Simulation summary

[r²SCAN] rhombohedral UCa7P2 (R-3m): energy of formation = -0.57 eV/atom
[r2SCAN+rVV10] tetragonal Sr2CsBrCl4 (I4/mcm): energy of formation = -2.68 eV/atom